DFT results

magnesium cadmium zinc oxide MgCdZnO$_{3}$ [#8], Ag substituting for Cd (site 1 of 2), 25% Ag doping by HSE06 (remark: doubtful) -> calculated width of the largest electronic gap close to E$_{F}$ 1.072 eV
Al$_{2}$TaNbN$_{4}$O$_{2}$ [#1] by HSE06@PBE -> calculated width of the largest electronic gap close to E$_{F}$ 4.306 eV, calculated E$_{LUMO}$ − E$_{HOMO}$ 4.306 eV
K$_{2}$PbSiTe$_{4}$(010) [#12], t$_{film}$ = 4.2 Å by PET-MAD-S 1.6 (machine-learned potential) -> surface formation energy 0.01 J/m²
4H-silicon carbide, Sb substituting for Si (site 2 of 2), 1-in-16 replacement by PBE -> calculated width of the largest electronic gap close to E$_{F}$ 1.978 eV, calculated E$_{LUMO}$ − E$_{HOMO}$ 0.000 eV; vs experiment: undoped SiC (4H, P63mc): band gap = 3.27 eV (indirect, exciton gap)
vanadium tantalum carbide VTaC$_{2}$ [#123], W substituting for vanadium, 12.5% W doping by PBEsol -> electronic DOS in a window of about ±0.4 eV centered on the Fermi energy 0.482 states/eV per atom
phenacite-type germanium nitride(0001), t$_{film}$ = 4.6 Å by HSE06@PBE -> conduction band minimum below the vacuum level 5.38 eV
scandium zinc indium oxide ScZnInO$_{4}$ [#74] by GLLB-SC -> calculated width of the largest electronic gap close to E$_{F}$ 4.352 eV, calculated E$_{LUMO}$ − E$_{HOMO}$ 4.352 eV
AlCu [P-6m2], (11-20) surface, 5.6 Å film by LDA -> electronic DOS in a window of about ±0.2 eV centered on the Fermi energy 0.456 states/eV per atom
ordered Ge$_{0.2}$Si$_{0.8}$C [#156], neutral antisite Ge on the Si sublattice (site 4 of 4), 40-atom supercell, referenced to the pure elements by PET-OMAD-S (machine-learned potential) -> formation energy E$_{f}$ 1.34 eV
BaGeO3 [P212121], (001) surface, 19.3 Å film by rigid-ion Morse (force field) -> surface formation energy 0.49 J/m²
alpha-cristobalite-like carbon dioxide(001), t$_{film}$ = 9.9 Å by WC -> surface formation energy -0.15 J/m²
ordered W$_{0.5}$Mo$_{0.5}$S$_{2}$ [#59], Al substituting for Mo, 12.5% Al doping by r2SCAN+D3(BJ) -> net μ$_{spin}$ per cell 1.001 μ_B, maximum local spin moment 0.374 μ_B
HgSiN2 [P3m1], (11-20) surface, 4.7 Å film by LDA (remark: doubtful: the cells may differ in a second way, such as a distortion that only some of them made, so their differences needn't come from the stated change) -> ionization energy 5.81 eV
ordered Sb$_{2}$Se$_{1.5}$Te$_{1.5}$ [#1], neutral interstitial O, simulation box of 30 atoms by r2SCAN+D4 -> calculated width of the largest electronic gap close to E$_{F}$ 0.577 eV, calculated E$_{LUMO}$ − E$_{HOMO}$ 0.577 eV; vs experiment: undoped Sb2Se1.5Te1.5 (alloy): optical gap = 0.09 eV (optical properties)
PbSiCTe [R3m], sheet, 2 layers by r2SCAN+rVV10 -> cleavage energy 0.21 J/m²
Cs2MgZnF6 [Fm-3m] by PBEsol -> effective mass of electrons 0.48 m0
Ga$_{3}$Al$_{2}$P$_{4}$As [#8], neutral P vacancy (site 3 of 4), 30-atom supercell, referenced to the pure elements by LDA (remark: doubtful: it includes the strain energy of another functional's geometry) -> formation energy E$_{f}$ 4.28 eV
ordered Zr$_{0.5}$Ti$_{0.5}$Si$_{2}$ [#11], Ta substituting for Zr, 1-in-4 replacement by PBE -> electronic DOS in a window of about ±0.4 eV centered on the Fermi energy 0.318 states/eV per atom
strontium lanthanum copper oxide SrLaCuO$_{4}$ [#107], N substituting for O (next to 1 Cu and 1 La), 25% N doping by PBEsol -> electronic DOS in a window of about ±0.4 eV centered on the Fermi energy 0.458 states/eV per atom
tantalum pentoxide (Ta$_{2}$O$_{5}$) [#65], (110) face, t$_{film}$ = 3.7 Å by optB88-vdW -> conduction band minimum below the vacuum level 4.13 eV; vs experiment: Ta2O5 (phase not stated): electron affinity = 3.3 eV
Mo$_{4}$S$_{3}$Se$_{3}$Te$_{2}$ [#6], neutral antisite Te on the Se sublattice (site 3 of 3), 24-atom supercell, referenced to the pure elements by LDA (remark: doubtful: it includes the strain energy of another functional's geometry) -> formation energy E$_{f}$ 0.57 eV
In$_{3}$GaC$_{6}$N$_{12}$ [#146] by PBEsol -> mean electronic dielectric constant ε$_{∞}$ 4.284, polarization-averaged long-wavelength refractive index 2.070, birefringence n$_{∥}$ − n$_{⊥}$ relative to the optic axis 0.665
hafnium zirconium tin selenide HfZr$_{2}$Sn$_{3}$Se$_{12}$, two-dimensional crystal by PBE -> average nearest-neighbor distance 2.709 Å, vertical height h between the lowest and highest atoms 3.207 Å, lattice parameter a 7.749 Å, cell length b 10.17 Å, mean bond length at the Hf site for 6-fold coordination 2.701 Å, mean bond length at the Zr site for 6-fold coordination 2.720 Å
ζ-Fe2N-type ditungsten carbide(001), t$_{film}$ = 7.8 Å by r2SCAN+SOC (remark: doubtful: it includes the strain energy of another functional's geometry) -> surface formation energy 3.48 J/m²